Computed values

When F₆SnSr (space group P312, #149) is calculated with LDA, the m_e* is 0.68 m_e.

We ran PBEsol on Cd₂MgSe₅Zn₂ (space group R3m, #160) and found that its m_e* is 0.09 m_e.

When LiClF2 (space group P63/mmc) is calculated with LDA, the m_e* is 0.89 m_e.

We ran LDA on Cs2RbI3 (space group P-3m1) and found that its m_e* is 0.29 m_e.

When Al2TeSe4 (space group I4/m) is calculated with r²SCAN, the m_e* is 0.72 m_e.

We ran LDA on GeN₄SiZn₂ (space group I4̄, #82) and found that its m_e* is 0.29 m_e.

We ran MGGAC on GaPSSi (space group P3m1, #156) and found that its m_e* is 0.48 m_e.

We ran SOGGA on Hg₃Mg₄Se₇ (space group R3, #146) and found that its m_e* is 0.10 m_e.

When MgS₃Sr₂ (space group P3̄m1, #164) is calculated with rev-vdW-DF2, the m_e* is 0.43 m_e.

When LiNaRb₂Se₄Zn₂ (space group C222, #21) is calculated with PBEsol, the m_e* is 0.18 m_e.

When Mg₂S₄TeZn₃ (space group R3m, #160) is calculated with r²SCAN, the m_e* is 0.21 m_e.

When AgSScSe (space group R3̄m, #166) is calculated with HSE06 (remark: doubtful), the m_e* is 0.82 m_e.